- Pd14ZnAs in Amm2, neutral Pd vacancy (site 5 of 7), 32-atom supercell: mTASK density of electronic states g(E) within roughly 0.4 eV on either side of the Fermi level 0.955 states/eV per atom
- Zr3TaC2 in P-3m1: PBEsol density of electronic states g(E) within roughly 0.4 eV on either side of the Fermi level 0.772 states/eV per atom, G_H 49.93 GPa, Young's modulus (Voigt–Reuss–Hill average) 134.4 GPa, elastic stiffness coefficient c11 329.1 GPa, elastic stiffness coefficient c12 64.92 GPa, elastic stiffness coefficient c13 67.67 GPa
- SrPd2SnAs in P4/nmm: r2SCAN density of electronic states g(E) within roughly 0.4 eV on either side of the Fermi level 0.449 states/eV per atom
- TaNbVN3 in P3m1: HLE17 density of electronic states g(E) within roughly 0.4 eV on either side of the Fermi level 0.216 states/eV per atom
- 1T-titanium(IV) telluride, Ir replacing Ti, 1-in-9 replacement: r2SCAN density of electronic states g(E) within roughly 0.4 eV on either side of the Fermi level 0.382 states/eV per atom
- Y6As2PS3 in P-1: r2SCAN density of electronic states g(E) within roughly 0.4 eV on either side of the Fermi level 0.300 states/eV per atom
- Heusler NbRu2Al, Pd replacing Al, 1-in-8 replacement: r2SCAN density of electronic states g(E) within roughly 0.4 eV on either side of the Fermi level 0.388 states/eV per atom
- Ta2TiC3 in Pmmm, neutral antisite Ta on the Ti sublattice, 48-atom supercell: vdW-DF3-opt1 density of electronic states g(E) within roughly 0.4 eV on either side of the Fermi level 0.320 states/eV per atom
- CaFePN in P4/nmm: EV93 density of electronic states g(E) within roughly 0.4 eV on either side of the Fermi level 0.370 states/eV per atom
- Mn2FePtNi6Pd2 in P1: HSE06 density of electronic states g(E) within roughly 0.4 eV on either side of the Fermi level 0.243 states/eV per atom, spin polarization near E_F -9.99 %, largest atomic spin magnetic moment 4.103 μB
- SrAg2AlSe4 in I222: TASK density of electronic states g(E) within roughly 0.4 eV on either side of the Fermi level 0.258 states/eV per atom
- Co2AlSi2 in P-3m1, Na substituting for Si, 8.33% Na: LDA density of electronic states g(E) within roughly 0.4 eV on either side of the Fermi level 0.475 states/eV per atom
- Ag4Zn3 in I4/mmm: HISS (remark: doubtful) density of electronic states g(E) within roughly 0.4 eV on either side of the Fermi level 0.244 states/eV per atom
- Co2HfSiGe in Cmcm: HSE06 density of electronic states g(E) within roughly 0.4 eV on either side of the Fermi level 0.308 states/eV per atom, ΔH_mix relative to Co2HfSi2 (I4/mmm) and Co2HfGe2 (I4/mmm) 0.933 meV per atom
- Mg4Pt2InAl in P-6m2: HSE06 density of electronic states g(E) within roughly 0.4 eV on either side of the Fermi level 0.250 states/eV per atom
- BaCrS3 in P63/mmc: HSE06 density of electronic states g(E) within roughly 0.4 eV on either side of the Fermi level 0.191 states/eV per atom, spin polarization near E_F 60.33 %, largest atomic spin magnetic moment 2.458 μB